crystal, space group, functional, magnetic moment per atom [μB/atom]
cubic Sr3Y2Mo3O6N6, Ia-3, DFT-r2SCAN, 0.0
tetragonal Ba3Mo2O7, I4/mmm, DFT-r2SCAN, 0.0